Calculated properties

Formula; Case; Functional; Remark; Thermodynamic charge transition level ε(+2/+1) referenced to the Si0.5Ge0.5 valence band maximum [eV]; Thermodynamic charge transition level ε(+2/0) referenced to the Si0.5Ge0.5 valence band maximum [eV]; Thermodynamic charge transition level ε(+1/0) referenced to the Si0.5Ge0.5 valence band maximum [eV]
Ge dangling bond (backed by two Si and one Ge) with added OH near the interface of SiO2 on relaxed Si0.5Ge0.5(001); 0.9 Å into the Si0.5Ge0.5 from interface 1; TASK; "one site in one model; one charge is only metastable; a lower structure may be missing; the passivant also bonds to other atoms; its rebonding leaves an atom further out short of a bond; the same calculation in HSE06 missed its lab check"; -0.44; -0.72; -1.00